Simulation summary

r²SCAN+D3(BJ) run on Sc2GaAl2N5 (R-3m), Sn substituting for Ga, 1 in 4 finished: ΔE_sub = 2.2 eV
HSE03 run on IrY4Si7 (P-6m2), intermediate defect pair (remark: doubtful) finished: near-Fermi-level density of states (DOS, window half-width ≈ 0.4 eV) = 0.310 states/eV per atom
BEEF-vdW run on Ga8P5As3 (P3m1), neutral vacant Ga site (VGa) (site 2 of 8), 48 atoms per supercell, pure elements as reference (remark: doubtful: it includes the strain energy of another functional's geometry) finished: formation energy E_f = 3.9 eV
DFT (PBEsol) run on SnMnAg2S4 (I-42m), Al substitutional on Sn (AlSn), sublattice concentration 1/4 finished: ΔE_sub = -1.5 eV
r2SCAN meta-GGA run on W15Pd (R-3m), well-separated dopants (remark: doubtful) finished: defect pairing energy (negative when pairing is favourable) = -0.077 eV
B3LYP run on BiCa2I (R-3m), neutral vacant I site (VI), 28-atom host supercell finished: calculated largest energy gap near the Fermi level = 1.034 eV, calculated E_LUMO − E_HOMO = 1.034 eV, net spin magnetisation per cell = 1 μ_B, maximum site-projected spin moment = 0.014 μ_B
DFT (PBEsol) run on ZnSiO3 (Ibam), Te substituting for Si, 1 in 8 finished: calculated largest energy gap near the Fermi level = 3.497 eV, calculated E_LUMO − E_HOMO = 3.497 eV
HSE06 hybrid DFT run on Pd3Se (Cmcm), (110) facet, film 9.1 angstroms in thickness (remark: doubtful: it includes the strain energy of another functional's geometry) finished: specific surface energy = 1.1 J/m²